Simulation summary

Calculations on Hf on amorphous SiO2 with r2SCAN with HSE06 band edges (remark: a learned potential made the glass; doubtful) yield a Schottky barrier Φ_p of 5.528 eV.

Calculations on Cu(111) on TaN(10−11) (ε-TaN structure) with r2SCAN+rVV10 yield a separation work of 2.81 J/m², a min(W_sep, 2γ_metal) of 2.81 J/m², a Young's contact angle of 59 deg and an interfacial distance of 1.59 Å.

With r²SCAN, we obtain for Se_Si at the Er₃Si₅(0001)/Si(111) interface (1.3×10¹⁴ per cm²) (remark: a lone dopant may differ; an idealized interface; this method failed its lab check) an electron Schottky barrier height of 0.07 eV and a Schottky barrier height for holes of 0.71 eV.

Calculations on the a-ZrO₂–crystalline Nb₃Ru interface, interfacial oxygen 4.5 nm⁻² with r²SCAN (remark: a learned potential made the glass; this method failed its lab check) yield a WF_eff of 4.018 eV.

Calculations on the tetragonal Ba₄Sb₂O(001)/rhombohedral KErS₂(101̄4) interface with r2SCAN+rVV10 yield an ideal work of separation (W_sep) of 0.45 J/m², a minimum interfacial distance of 3.10 Å and a dipole potential step across the interface of -0.19 eV.

Calculations on the interface between Ir(111) and IrO₂(100) with r2SCAN+rVV10 yield a separation work of 2.83 J/m², a min(W_sep, 2γ_metal) of 2.83 J/m², a Young's contact angle of 91 deg and an interfacial distance of 1.89 Å.

With r2SCAN+rVV10 with HSE06 band edges, we obtain for monolayer Bi₂Se₃ stacked on monolayer MoSe₂ (remark: this method failed a lab check: barrier for holes) a barrier height for holes going from MoSe₂ to Bi₂Se₃ of 0.668 eV.

With r2SCAN+rVV10 with HSE06 band edges, we obtain for the tetragonal ZnSnAs₂(110)/orthorhombic Sr₂Ta₂O₇(010) interface a barrier height for holes going from ZnSnAs₂ to Sr₂Ta₂O₇ of 3.73 eV and a barrier height for electrons going from Sr₂Ta₂O₇ to ZnSnAs₂ of 0.02 eV.